Calculated properties

compound, space group, case, theory, result
double perovskite Bi₂NiMnO₆, P2₁/c, "double counting: fixed, bands: pbesol, kelvin: 600", "PBEsol+DMFT at 600 K with a fixed double counting, paramagnetic", "band gap of the paramagnetic state from DMFT 1.5 eV; largest long-time local moment (z component, paramagnetic DMFT) 2.87 μ_B; largest instantaneous local magnetic moment along one axis from DMFT 3.113 μ_B"
Co₂GeP, Pmn2₁, -, r²SCAN, bulk elastic modulus 194 GPa
Y2MnRu3, P63/mmc, -, r²SCAN, calculated band gap Eg 0.00 eV
(C₅H₉N₂)(HF₂), P2₁/m, -, "diffusion Monte Carlo on cohesion (with LDA's fixed nodes, against r2SCAN+rVV10)", DMC correction to the cohesive energy -0.01 eV/atom
AlSiCN, P3m1, -, HSE, calculated minimum direct band gap 5.36 eV
Ba₂BN₂Br, R3̄m, -, r²SCAN, G 11 GPa; Young's modulus (Y) 30 GPa
Ca₄NH₅, P3̄m1, -, HSE, calculated band gap Eg 1.34 eV
Th₃TlC₂, P6₃/mmc, -, r²SCAN, enthalpy of formation -0.42 eV/atom